Calculated properties

Crystal; Space group; Theory; Result; experiment
orthorhombic NaRb₂I₃; No. 71; r2SCAN shifted to the HSE06 gap + spin-orbit coupling; "long-wavelength refractive index 1.74; high-frequency dielectric constant ε∞ 3.04; n at 589 nm 1.79; birefringence in the long-wavelength limit 0.006; Δn(589 nm) 0.007; νd 25"; -
C17H15BrO2S; P-1; r2SCAN+rVV10 shifted to the HSE06 gap; "long-wavelength refractive index 1.89; high-frequency dielectric constant ε∞ 3.59; n at 589 nm 1.99; birefringence in the long-wavelength limit 0.558; Δn(589 nm) 0.713; νd 11"; -
trigonal CrLiFr₂F₆; No. 164; r2SCAN+U shifted to the HSE06 gap; "long-wavelength refractive index 1.54; high-frequency dielectric constant ε∞ 2.36; n at 589 nm 1.55; birefringence in the long-wavelength limit 0.011; Δn(589 nm) 0.012; νd 81"; -
monoclinic cadmium thiogermanate; No. 9; r2SCAN shifted to the HSE06 gap; "long-wavelength refractive index 2.34; high-frequency dielectric constant ε∞ 5.48; n at 589 nm 2.48; birefringence in the long-wavelength limit 0.018; Δn(589 nm) 0.020; direct optical absorption onset E_onset at 1 μm⁻¹ 2.61 eV"; -
monoclinic V₂AgTlO₆; No. 15; r2SCAN shifted to the HSE06 gap; "long-wavelength refractive index 2.16; high-frequency dielectric constant ε∞ 4.67; n at 589 nm 2.26; birefringence in the long-wavelength limit 0.226; Δn(589 nm) 0.279; νd 15"; -
triclinic C₁₄H₁₀BrN₃O₃; No. 1; r2SCAN+rVV10 shifted to the HSE06 gap; "long-wavelength refractive index 1.89; high-frequency dielectric constant ε∞ 3.59; n at 589 nm 2.00; birefringence in the long-wavelength limit 0.659; Δn(589 nm) 0.819; νd 9.2"; -
hexagonal YHTe; No. 187; r2SCAN shifted to the HSE06 gap; "long-wavelength refractive index 3.00; high-frequency dielectric constant ε∞ 8.99; n at 589 nm 3.40; birefringence in the long-wavelength limit 0.156; Δn(589 nm) 0.140; direct optical absorption onset E_onset at 1 μm⁻¹ 2.26 eV"; -
C10H10Cl2N2O4; P21/c; r2SCAN+rVV10 shifted to the HSE06 gap; "long-wavelength refractive index 1.80; high-frequency dielectric constant ε∞ 3.24; n at 589 nm 1.84; birefringence in the long-wavelength limit 0.207; Δn(589 nm) 0.228; νd 25"; -
AcAg2BSe4; I222; r2SCAN shifted to the HSE06 gap; "long-wavelength refractive index 2.78; high-frequency dielectric constant ε∞ 7.72; n at 589 nm 3.10; birefringence in the long-wavelength limit 0.152; Δn(589 nm) 0.214; direct optical absorption onset E_onset at 1 μm⁻¹ 2.25 eV"; -
ReO3-type uranic oxide; -; r2SCAN shifted to the HSE06 gap; "long-wavelength refractive index 2.19; high-frequency dielectric constant ε∞ 4.79; n at 589 nm 2.29; νd 16; direct optical absorption onset E_onset at 1 μm⁻¹ 3.99 eV; theoretical absorption onset relative to the band gap 0.75 eV"; -
PuVO5; C2/c; r2SCAN shifted to the HSE06 gap; "long-wavelength refractive index 2.24; high-frequency dielectric constant ε∞ 5.03; n at 589 nm 2.43; birefringence in the long-wavelength limit 0.319; Δn(589 nm) 0.482; direct optical absorption onset E_onset at 1 μm⁻¹ 2.58 eV"; -
rhombohedral NiTi₃V₂P₆O₂₄; No. 146; r2SCAN+U shifted to the HSE06 gap; "long-wavelength refractive index 1.90; high-frequency dielectric constant ε∞ 3.61; birefringence in the long-wavelength limit 0.157; Δn(589 nm) 1.232; direct optical absorption onset E_onset at 1 μm⁻¹ 1.91 eV; theoretical absorption onset relative to the band gap 0.17 eV"; -
monoclinic bis(guanidinium) hexafluorosilicate; No. 12; r2SCAN+rVV10 shifted to the HSE06 gap; "long-wavelength refractive index 1.48; high-frequency dielectric constant ε∞ 2.20; n at 589 nm 1.49; birefringence in the long-wavelength limit 0.150; Δn(589 nm) 0.158; νd 62"; -
monoclinic MoScCa₂O₆; No. 14; r2SCAN+U shifted to the HSE06 gap; "long-wavelength refractive index 2.25; high-frequency dielectric constant ε∞ 5.05; n at 589 nm 2.03; birefringence in the long-wavelength limit 0.061; Δn(589 nm) 0.107; direct optical absorption onset E_onset at 1 μm⁻¹ 1.78 eV"; -
monoclinic TlTmS₂O₈; No. 12; r2SCAN shifted to the HSE06 gap; "long-wavelength refractive index 1.63; high-frequency dielectric constant ε∞ 2.66; n at 589 nm 1.65; birefringence in the long-wavelength limit 0.022; Δn(589 nm) 0.023; νd 55"; -
LiSi2N3; Cmc21; r2SCAN shifted to the HSE06 gap; "long-wavelength refractive index 1.96; high-frequency dielectric constant ε∞ 3.84; n at 589 nm 1.99; birefringence in the long-wavelength limit 0.026; Δn(589 nm) 0.029; νd 51"; -
tetragonal Tl₂GeBr₂F₂; No. 139; r2SCAN shifted to the HSE06 gap; "long-wavelength refractive index 2.23; high-frequency dielectric constant ε∞ 4.95; n at 589 nm 2.35; birefringence in the long-wavelength limit 0.190; Δn(589 nm) 0.249; νd 13"; -
Bi2Sn2O7; Cc; r2SCAN shifted to the HSE06 gap; "long-wavelength refractive index 2.18; high-frequency dielectric constant ε∞ 4.77; n at 589 nm 2.26; birefringence in the long-wavelength limit 0.020; Δn(589 nm) 0.022; νd 23"; -
tetragonal NpPaO₆; No. 139; r2SCAN shifted to the HSE06 gap; "long-wavelength refractive index 2.06; high-frequency dielectric constant ε∞ 4.23; n at 589 nm 2.14; birefringence in the long-wavelength limit 0.049; Δn(589 nm) 0.055; direct optical absorption onset E_onset at 1 μm⁻¹ 3.87 eV"; -
alpha-SrGeP₂O₈; -; r2SCAN shifted to the HSE06 gap; "long-wavelength refractive index 1.65; high-frequency dielectric constant ε∞ 2.73; n at 589 nm 1.66; birefringence in the long-wavelength limit 0.031; Δn(589 nm) 0.032; νd 77"; -
orthorhombic potassium metaniobate; -; r2SCAN shifted to the HSE06 gap; "long-wavelength refractive index 2.15; high-frequency dielectric constant ε∞ 4.60; n at 589 nm 2.22; birefringence in the long-wavelength limit 0.091; Δn(589 nm) 0.113; νd 22"; refractive index = 2.33 (at 633 nm), electronic permittivity = 4.69, size of the birefringence = 0.1323 (orthorhombic, single crystal, at 1064 nm)
orthorhombic PuUY₂O₈; No. 47; r2SCAN shifted to the HSE06 gap; "long-wavelength refractive index 2.26; high-frequency dielectric constant ε∞ 5.10; n at 589 nm 2.35; birefringence in the long-wavelength limit 0.145; Δn(589 nm) 0.204; direct optical absorption onset E_onset at 1 μm⁻¹ 2.86 eV"; -
tetragonal Ni₂TiMgSb₂; No. 122; r2SCAN shifted to the HSE06 gap; "long-wavelength refractive index 4.45; high-frequency dielectric constant ε∞ 19.8; n at 589 nm 4.47; birefringence in the long-wavelength limit 0.027; Δn(589 nm) 0.691; direct optical absorption onset E_onset at 1 μm⁻¹ 1.08 eV"; -
BaMg2Bi2; P-3m1; r2SCAN+rVV10 shifted to the HSE06 gap; "long-wavelength refractive index 3.30; high-frequency dielectric constant ε∞ 10.9; n at 589 nm 4.37; birefringence in the long-wavelength limit 0.037; Δn(589 nm) 0.429; direct optical absorption onset E_onset at 1 μm⁻¹ 1.25 eV"; -
trigonal Cs₃AcAs₂O₈; No. 164; r2SCAN shifted to the HSE06 gap; "long-wavelength refractive index 1.69; high-frequency dielectric constant ε∞ 2.86; n at 589 nm 1.71; birefringence in the long-wavelength limit 0.003; Δn(589 nm) 0.003; νd 53"; -
monoclinic NpCCl; No. 12; r2SCAN+rVV10 shifted to the HSE06 gap; "long-wavelength refractive index 3.97; high-frequency dielectric constant ε∞ 15.8; n at 589 nm 3.21; birefringence in the long-wavelength limit 1.651; Δn(589 nm) 1.719; direct optical absorption onset E_onset at 1 μm⁻¹ 0.52 eV"; -
monoclinic SmSrLiS₃; No. 12; r2SCAN shifted to the HSE06 gap; "long-wavelength refractive index 2.26; high-frequency dielectric constant ε∞ 5.10; n at 589 nm 2.37; birefringence in the long-wavelength limit 0.052; Δn(589 nm) 0.064; direct optical absorption onset E_onset at 1 μm⁻¹ 3.09 eV"; -
Li3Y2ScTe6; C2/m; r2SCAN+rVV10 shifted to the HSE06 gap; "long-wavelength refractive index 2.80; high-frequency dielectric constant ε∞ 7.87; n at 589 nm 3.29; birefringence in the long-wavelength limit 0.154; Δn(589 nm) 0.356; direct optical absorption onset E_onset at 1 μm⁻¹ 2.33 eV"; -
Na4Ag2AsP; Amm2; r2SCAN shifted to the HSE06 gap; "long-wavelength refractive index 3.03; high-frequency dielectric constant ε∞ 9.21; n at 589 nm 3.25; birefringence in the long-wavelength limit 0.766; Δn(589 nm) 1.099; direct optical absorption onset E_onset at 1 μm⁻¹ 1.59 eV"; -
tetragonal TlLi₂PS₄; No. 121; r2SCAN shifted to the HSE06 gap; "long-wavelength refractive index 2.30; high-frequency dielectric constant ε∞ 5.28; n at 589 nm 2.42; birefringence in the long-wavelength limit 0.026; Δn(589 nm) 0.030; νd 14"; -
monoclinic Cu₂AsO₄Cl; No. 11; r2SCAN shifted to the HSE06 gap; "long-wavelength refractive index 1.94; high-frequency dielectric constant ε∞ 3.77; n at 589 nm 2.01; birefringence in the long-wavelength limit 0.113; Δn(589 nm) 0.138; νd 17"; -
trigonal MnZn₂Rb₃F₉; No. 164; r2SCAN+U shifted to the HSE06 gap; "long-wavelength refractive index 1.52; high-frequency dielectric constant ε∞ 2.31; n at 589 nm 1.53; birefringence in the long-wavelength limit 0.000; Δn(589 nm) 0.000; νd 82"; -